formula; space group; case; functional; remark; surface energy [J/m²]
(112̄0)-oriented MoGeO₂ surface; #166; 5.6 Å thin film; PET-MAD-S 1.6 (machine-learned potential); -; 1.02
(112̄0)-oriented B₂PSb surface; #160; 10.4 Å thin film; HSE06; doubtful: it includes the strain energy of another functional's geometry; 1.22
(112̄0)-oriented GaBNP surface; #156; 4.8 Å thin film; LDA; doubtful: it includes the strain energy of another functional's geometry; 1.39
(100)-oriented Sr₂Zr₂Sb₂OF₂ surface; #139; 6.5 Å thin film; GGA-PBEsol; -; 1.06
NiCuTe; F-43m; (110) surface, 4.1 Å film; GGA-PBEsol; -; 0.92
(100)-oriented ZrNbGa surface; #139; 3.8 Å thin film; r²SCAN+SOC; doubtful: it includes the strain energy of another functional's geometry; 2.16
(101̄0)-oriented FeCo₈Ni₃ surface; #162; 11.1 Å thin film; MEAM (force field); -; 2.11
(001)-oriented δ-NbNi₃ surface; -; 13.5 Å thin film; HSE06; doubtful: it includes the strain energy of another functional's geometry; 2.65
(100)-oriented Fe₃PtNi₂ surface; #65; 7.2 Å thin film; MACE-MPA-0 (machine-learned potential); -; 2.25
(100)-oriented MnCoZn₂ surface; #139; 5.5 Å thin film; SevenNet-l3i5 (machine-learned potential); -; 1.55
In2MnTeO8; Cmmm; (100) surface, 9.9 Å film; GAM; doubtful: it includes the strain energy of another functional's geometry; 1.45
(110)-oriented Sc₂ZrZn surface; #123; 6.8 Å thin film; HISS; doubtful: it includes the strain energy of another functional's geometry; 1.47